Calculated properties

Q: What does DFT-PBEsol give for the band of the O-H stretch of OH bonded to two Hf (one mode per cell) at the reacting site before the step O-H* + O-HfCl3* → (O)2HfCl2* + HCl (earlier: HfCl4 binds at O-H and loses Cl as HCl) on OH-covered monoclinic HfO$_{2}$($\bar{1}$11) (2.3 terminal OH nm⁻², 2.3 bridging OH nm⁻²) (1.3 nm² cell) (remark: not checked against measurements)?
A: The infrared intensity (per cell, field normal to the surface) is 0.3 km/mol.

Q: What does DFT-r2SCAN give for a Zn atom (bonded to 4 O; 3.52 Å from the defect) at an O vacancy holding two H (charge 0; as two H on metals; the missing O was bonded to 2 In and 1 Zn; nearest metals In at 2.0 Å, In at 2.1 Å, Zn at 2.2 Å, Ga at 2.9 Å and Zn at 3.3 Å) in a-InGaZnO$_{4}$ cooled at a rate of 3 × 10¹² K/s (remark: such values missed their lab check; a learned potential made the glass)?
A: The quadrupole coupling C_Q of ⁶⁷Zn is -23.0 MHz and the field-gradient asymmetry η is 0.78.

Q: What does r²SCAN-D4//ωB97X-D3(BJ) give for gaseous GaMe2(CH2Ph) (name: (benzyl)dimethylgallium) (remark: this method's mean absolute error is over its lab check's limit)?
A: The vertical ionization energy is 7.74 eV.

Q: What does DFT-r2SCAN give for B on Si's site next to a vacancy of O in alpha-quartz SiO2 [P3221] (charge 0, C1 symmetry, local vibrational mode: the 3rd highest of 4, in a phonon gap) (remark: its lab check passed, but had no case like this)?
A: The harmonic wavenumber is 927 cm-1 and the harmonic wavenumber (¹⁰B in place of ¹¹B at the defect's B) is 934 cm-1.

Q: What does scalar-relativistic ωB97M-V give for a free pair of neutral aluminum and strontium atoms (lowest electronic state found, spin-unrestricted) (remark: unlike r2SCAN's)?
A: The net number of unpaired spins (0.35 Å apart) is 1, the net number of unpaired spins (0.8 Å apart) is 1 and the net number of unpaired spins (2.8 Å apart) is 1.

Q: What does rev-vdW-DF2 give for CH$_{3}$O on F/Mo(110) at an F precoverage of 7.1 atoms/nm² (1.12 nm² cell)?
A: The net Bader charge on the adsorbate is -0.51 e, the work function change on adsorption is -0.60 eV and the highest harmonic wavenumber of the adsorbate is 3054 cm-1.

Q: What does DFT-r2SCAN give for the (H$_\text{i}$ + H$_\text{i}$) complex in hexagonal GaN (charge 0) (remark: such values missed their lab check)?
A: The initial-state N 1s binding-energy shift from the perfect crystal (mean over 3 atoms 2.2 Å from the defect's centre) is -0.01 eV and the initial-state N 1s binding-energy shift from the perfect crystal (mean over 3 atoms 2.4 Å from the defect's centre) is -0.07 eV.

Q: What does r²SCAN+rVV10 give for the removal of one surface atom as SiBr2(g) on Si(100)-p(2×2) + 5.1 HBr/nm², adsorbed on the bare buckled-dimer surface (1.18 nm² cell) (remark: not checked against measurements; a rebuilt layer, which a real surface needn't reach; an upper bound)?
A: The removal energy (at the easiest site found, with any ligands taken from the surface) is 3.61 eV.